Calculated properties

r²SCAN-D4//ωB97X-D3(BJ) gives the gas-phase DI channel e⁻ + CF<sub>3</sub>CHO → 2e⁻ + CF<sub>2</sub>CHO⁺ + F (parent molecule: trifluoroacetaldehyde) a thermochemical threshold energy at 0 K of 13.98 eV.

DFT-HSE06 predicts that tantalum in an interstitial position in diamond cubic elemental silicon (charge +2, spin 3/2, about Td symmetry, nucleus: Si with 4 Si at 2.34 to 2.36 Å, 4.83 Å from the atom with the most spin, mean of 4 alike) (remark: sensitive to the k-mesh) has a net spin on the atom (in its Voronoi cell) of 0.029 electrons, a net s spin on the atom (in its PAW sphere) of 0.003 electrons, a net p spin on the atom (in its PAW sphere) of 0.009 electrons and a net d spin on the atom (in its PAW sphere) of 0.002 electrons.